Simulation summary

At the LAK on r2SCAN geometries level, beta-Ga₂O₃ (C2/m) containing 3.2×10²¹ iodine atoms per cubic centimeter in place of 5.56% of its oxygen atoms (neutral dopants repeated periodically, site with 3 Ga neighbors of which 1 tetrahedral, r2SCAN lattice constants of the undoped host, SOC neglected) (remark: not checked against measurements) shows an energy shift of the bottom of the conduction band on doping, with the cores of the host atoms lined up of 0.050 eV, a conduction-band-edge spectral weight after doping of 84 % and an I contribution to the conduction band minimum of 2.3 %.
According to HSE06 on r2SCAN geometries, GaN (P63mc) with As on 2.78% of the N sites (1.2×10²¹ cm⁻³) (periodic array of neutral dopants, at the undoped r2SCAN lattice, no spin-orbit coupling) (remark: not checked against measurements) has an energy shift of the bottom of the conduction band on doping, with the cores of the host atoms lined up of 0.058 eV, a conduction-band-edge spectral weight after doping of 95 % and an As contribution to the conduction band minimum of 0.9 %.